Calculated properties

Cd6S3Se2Te in P31m, No. 157, +3% [1-100] uniaxial strain; PBE0@PBE; calculated direct band gap: 1.939 eV